{"compound": "HgCdSeTe", "space_group": "R3m", "method": "DFT (PBE)", "bulk modulus [GPa]": 38}